Calculated properties

## trigonal CeAs2O6F2 [P-3m1, No. 164]
r2SCAN+rVV10 results
volume: 14.5 Å3/atom

## alpha-GaN, Cr-on-Ga substitution (CrGa), in the growth that favours it most
r2SCAN with HSE06 band edges results
defect formation enthalpy with the Fermi energy at midgap: 0.95 eV

## MgCd2ZnSe4 [I-4], Li on Zn's site
r2SCAN+rVV10 with HSE06 band edges results
remark: further charges may be stable
(+/-) level relative to the valence band maximum: 0.16 eV
(+/-) level's depth below the conduction band minimum: 2.07 eV

## orthorhombic KPO2F2 (210) surface [Pnma, No. 62], outermost layer F, subsurface OF, from the bulk band edges
DFT-HSE06 results
E_vac − E_CBM: 1.22 eV

## monoclinic Al2Ca3P4 [C2/c, No. 15], Mg-on-Al substitution (MgAl), in the growth that favours it most
r2SCAN with HSE06 band edges results
defect formation enthalpy with the Fermi energy at midgap: 0.23 eV

## thortveitite-type Mg2P2O7, Li-on-Mg substitution (LiMg)
r2SCAN with HSE06 band edges results
remark: further charges may be stable
zero-phonon line for electron capture in charge state 0: 5.66 eV
E_rel (e⁻ capture at q = 0): 1.64 eV
⟨ħω⟩ (e⁻ capture, initial q = 0): 86 meV
lower limit of the Huang-Rhys parameter for electron capture at q = 0: 19.0
classical barrier for electron capture by multiphonon emission at a center of charge 0: 2.47 eV
photoluminescence peak energy for radiative recombination of a conduction-band electron with the defect in charge state 0: 4.02 eV

## monoclinic SiP2O7 (001) surface, outermost layer O, subsurface O, from the bulk band edges
DFT-r2SCAN results
ionization potential (IP): 10.72 eV

## orthorhombic Cu2AgPS4 [Pmn2_1, No. 31], vanadium-on-Cu substitution
r2SCAN with HSE06 band edges results
0–0 transition energy for hole capture starting from charge state 0: 1.48 eV
relaxation energy for hole capture in charge state 0: 0.75 eV
⟨ħω⟩ (h⁺ capture, initial q = 0): 17 meV
lower bound on the electron–phonon coupling strength (Huang–Rhys S) for hole capture at defect charge 0: 43.7
ΔEb (classical, nonradiative hole capture, q = 0): 0.17 eV
emission peak energy for radiative hole capture in charge state 0: 0.72 eV

## wurtzite AlN [P63mc], Ge on Al's site next to interstitial N
DFT-HSE06 results
remark: the host may rearrange around Ge_Al–N_i(-4); Ge_Al–N_i(-4) may not be converged
metastable (3-/4-) level relative to the valence band maximum: 4.95 eV
metastable (3-/4-) level's depth below the conduction band minimum: 0.65 eV

## tetragonal RhSbO4 (110) surface [I4_1md, No. 109], outermost layer 2 O, subsurface RhSb, from the bulk band edges
DFT-HSE06 results
E_vac − E_CBM: 5.49 eV

## orthorhombic YOF [Pnma, No. 62], Ni-on-Y substitution (NiY)
DFT-HSE06 results
(0/-) level relative to the valence band maximum: 1.97 eV
(0/-) level's depth below the conduction band minimum: 4.68 eV
(-/2-) level relative to the valence band maximum: 4.66 eV
(-/2-) level's depth below the conduction band minimum: 1.99 eV

## orthorhombic V2SiO5 (001) surface [Fddd, No. 70], outermost layer a half layer of V, subsurface 2 O, from the bulk band edges
DFT-HSE06 results
E_vac − E_CBM: 3.17 eV

## ScxY1−xVO4 (x = 0.25) [I4_1/amd, No. 141], randomly mixed alloy
DFT-HSE06 results
computed band gap: 4.38 eV

## tetragonal Cd4TeSeS2 [I-42m, No. 121], Se vacancy defect (VSe), in the growth that favours it most
r2SCAN+rVV10 with HSE06 band edges results
remark: further charges may be stable
defect formation enthalpy with the Fermi energy at midgap: 1.27 eV

## orthorhombic Ag2AsOF5 (110) surface [Imm2, No. 44], outermost layer F, subsurface Ag, from the bulk band edges
DFT-r2SCAN results
ionization potential (IP): 6.90 eV

## HgF2 [Fm-3m], (110) surface, ending in half a plane of HgF2 over HgF2, from the bulk band edges
DFT-HSE06 results
E_vac − E_CBM: 5.85 eV